Computed values

Formula; Space group; Case; Method; Result
Au2In; I4/mmm; Pd substituting for Au, 1 in 18; r2SCAN meta-GGA; "cell parameter a 3.695 angstrom; cell length c 8.445 angstrom; mean dopant-site bond length (CN = 10) 2.905 angstrom; lattice volume change on a per-atom basis -1.160 %"
ilmenite-type ZnGeO3; R-3; Co substituting for Zn, 1 in 8; r2SCAN meta-GGA; "total spin moment ms of the cell 3 μB; maximum local spin moment 2.615 μB"
CrIr₃; Pm3̄m; Ni_{Ir}, 8.33% Ni; GGA-PBEsol; "near-Fermi-level density of states (DOS, window half-width ≈ 0.4 eV) 0.793 states/eV per atom; spin polarisation near the Fermi level 37.90 %; total spin moment ms of the cell 4.837 μB; maximum local spin moment 1.629 μB"
TaWCr2; Fm-3m; -; rev-vdW-DF2; calculated band gap 0.00 eV